{"formula": "Sb-site-doped InSb (F-43m) with 9.0×10²⁰ C atoms per cm³ (6.25% of that sublattice)", "case": "neutral dopants in a periodic supercell, lattice constants fixed at the undoped r2SCAN+rVV10 values, without SOC", "xc": "TASK on r²SCAN geometries", "remark": "the same calculation in HSE06 missed its lab check", "increase in the optical gap ΔEg,opt [eV]": 0.205, "optical m* for p-type carriers [m_e]": 0.412, "Drude plasma frequency [eV]": 1.74}
{"formula": "Se-site-doped ZnSe (F-43m) with 3.4×10²⁰ I atoms per cm³ (1.56% of that sublattice)", "case": "periodically repeated neutral dopants, lattice constants fixed at the undoped r2SCAN values, no SOC", "xc": "r²SCAN", "remark": "the same calculation in HSE06 missed its lab check", "increase in the optical gap ΔEg,opt (undoped host, rigid bands, equal electron density) [eV]": 0.953, "optical mass for the same number of electrons added to the frozen bands of the undoped host [m_e]": 0.300, "unscreened plasma energy of the undoped host in the rigid-band approximation at the same electron concentration [eV]": 1.26}
{"formula": "F-43m ZnSe with [Cl_Se] = 1.4×10²¹ cm⁻³ (6.25% of Se sites)", "case": "periodically repeated neutral dopants, lattice constants fixed at the undoped r2SCAN values, no SOC", "xc": "HSE06 on r²SCAN geometries", "remark": "this method missed its lab check", "increase in the optical gap ΔEg,opt (undoped host, rigid bands, equal electron density) [eV]": 1.554, "optical mass for the same number of electrons added to the frozen bands of the undoped host [m_e]": 0.396, "unscreened plasma energy of the undoped host in the rigid-band approximation at the same electron concentration [eV]": 2.19}
{"formula": "F-43m GaSb with [Cd_Ga] = 1.1×10²¹ cm⁻³ (6.25% of Ga sites)", "case": "neutral dopants in a periodic supercell, lattice constants fixed at the undoped r2SCAN+rVV10 values, without SOC", "xc": "r²SCAN", "remark": "the same calculation in HSE06 missed its lab check", "increase in the optical gap ΔEg,opt [eV]": 0.663, "optical m* for p-type carriers [m_e]": 0.355, "Drude plasma frequency [eV]": 2.07}
{"formula": "Ge (Fd-3m) with Zn on 3.12% of the Ge sites (1.4×10²¹ cm⁻³)", "case": "periodic array of neutral dopants, at the undoped r2SCAN lattice, no spin-orbit coupling, conduction band edge taken at L", "xc": "LAK on r²SCAN geometries", "remark": "the same calculation in HSE06 missed its lab check", "BM shift (undoped host, RBA, same hole density p) [eV]": 1.239, "rigid-band m*_opt of the dopant-free host at matched hole concentration [m_e]": 0.372, "bare plasma energy for the same number of holes in the rigid bands of the undoped host [eV]": 3.18}
{"formula": "Zn2SnO4 (P4122) doped with In on 3.12% of the Zn sites (7.7×10²⁰ cm⁻³)", "case": "ordered array of neutral impurities, 6 nearest-neighbor O, pure host's r2SCAN lattice, local symmetry 2, spin-orbit coupling neglected", "xc": "r²SCAN", "remark": "the same calculation in HSE06 missed its lab check; another form is close in energy, and other methods may prefer it", "increase in the optical gap ΔEg,opt (undoped host, rigid bands, equal electron density) [eV]": 0.963, "optical mass for the same number of electrons added to the frozen bands of the undoped host [m_e]": 0.399, "unscreened plasma energy of the undoped host in the rigid-band approximation at the same electron concentration [eV]": 1.63}
{"formula": "Se-site-doped ZnSe (F-43m) with 3.4×10²⁰ N atoms per cm³ (1.56% of that sublattice)", "case": "periodically repeated neutral dopants, lattice constants fixed at the undoped r2SCAN values, no SOC", "xc": "TASK on r²SCAN geometries", "remark": "the same calculation in HSE06 missed its lab check", "BM shift (undoped host, RBA, same hole density p) [eV]": 0.172, "rigid-band m*_opt of the dopant-free host at matched hole concentration [m_e]": 0.680, "bare plasma energy for the same number of holes in the rigid bands of the undoped host [eV]": 0.834}
{"formula": "Zn-site-doped ZnTe (F-43m) with 2.8×10²⁰ Li atoms per cm³ (1.56% of that sublattice)", "case": "neutral dopants in a periodic supercell, lattice constants fixed at the undoped r2SCAN+rVV10 values, without SOC", "xc": "LAK on r²SCAN geometries", "remark": "the same calculation in HSE06 missed its lab check", "BM shift (undoped host, RBA, same hole density p) [eV]": 0.192, "rigid-band m*_opt of the dopant-free host at matched hole concentration [m_e]": 0.517, "bare plasma energy for the same number of holes in the rigid bands of the undoped host [eV]": 0.861}
{"formula": "antimony-doped rutile GeO2 (P42/mnm), 4.17% Ge-site substitution, 1.5×10²¹ cm⁻³", "case": "periodically repeated neutral dopants, lattice constants fixed at the undoped r2SCAN values, no SOC", "xc": "TASK on r²SCAN geometries", "remark": "the same calculation in HSE06 missed its lab check", "increase in the optical gap ΔEg,opt (undoped host, rigid bands, equal electron density) [eV]": 1.458, "optical mass for the same number of electrons added to the frozen bands of the undoped host [m_e]": 0.500, "unscreened plasma energy of the undoped host in the rigid-band approximation at the same electron concentration [eV]": 2.03}
{"formula": "F-43m GaSb with [Ge_Ga] = 1.1×10²¹ cm⁻³ (6.25% of Ga sites)", "case": "neutral dopants in a periodic supercell, lattice constants fixed at the undoped r2SCAN+rVV10 values, without SOC", "xc": "LAK on r²SCAN geometries", "remark": "the same calculation in HSE06 missed its lab check; the sampled k-points may miss some valleys", "upward shift of the absorption onset energy (pristine host, same electron density, uniform neutralising background) [eV]": 0.605, "m*_opt (undoped host + jellium, same electron concentration) [m_e]": 0.211, "bare plasma energy of the jellium-doped host at the same electron density [eV]": 2.68}